{"compound": "CoCu (11-20) surface", "space_group": "R-3m", "system": "6.2 Å thick film", "method": "r2SCAN+rVV10", "magnetization M [μ_B/atom]": 0.94}
{"compound": "zinc monosulfide (ZnS)", "space_group": "P3m1", "system": "Na substituting for Zn (Na_{Zn}) (site 2 of 8), on 1 of 24 sublattice sites", "experiment": "undoped ZnS (zincblende, F-43m): band gap = 3.7 eV (300 K)", "method": "PBEsol", "computed maximum gap around the Fermi energy [eV]": 1.970, "computed ε(lowest unoccupied) − ε(highest occupied) [eV]": 0.000}
{"compound": "NaScIn2Cl6", "space_group": "R3", "system": "Hg substituting for In (Hg_{In}) (site 2 of 2), on 1 of 8 sublattice sites", "method": "HSE06", "computed maximum gap around the Fermi energy [eV]": 2.316, "computed ε(lowest unoccupied) − ε(highest occupied) [eV]": 1.276, "total spin magnetic moment of the cell [Bohr magnetons]": 1, "maximum atom-resolved spin moment [Bohr magnetons]": 0.496}
{"compound": "ScAl2B3N6", "space_group": "P31m", "method": "PBEsol", "average high-frequency dielectric constant": 5.790, "orientationally averaged refractive index in the long-wavelength limit": 2.406, "double refraction (ne − no)": -0.065}